C₈H₃₂N₄O₁₆P₄ (I-4), at 4 GPa | r²SCAN | m_h* (harmonic average over directions) 5.608 m_e